DFT results

HSE06 on r²SCAN geometries gives a Zn atom (with a share of the trapped electrons; neighbours O at 1.91 and 2.03 Å; nearest metal Ga at 2.50 Å; 1.75 Å from the defect) at an O vacancy (charge 0; the missing O was bonded to 1 Ga and 3 Zn; nearest metals Zn at 1.7 Å, Ga at 1.8 Å, Zn at 2.2 Å, Zn at 3.3 Å and Zn at 3.5 Å) in amorphous InGaZnO4 of low density (5.53 g/cm³) (remark: such values missed their lab check; a learned potential made the glass) a QCC C_Q for Zn-67 of 39.4 MHz and an asymmetry parameter η of the electric field gradient tensor of 0.66.